Calculated properties

Compound & Case & Functional & Mass-weighted displacement ΔQ between the charge states (+2/+1) [amu^½ Å] & Largest displacement of an atom between the charge states (+2/+1) [Å] \\
\hline
3C-GaP & interstitial gallium (Ga$_{\mathrm{i}}$), M$_{tot}$ = 1 μ_B at q = +2, M$_{tot}$ = 0 μ_B at q = +1, metastable state at q = +1 & HISS & 0.86 & 0.04 \\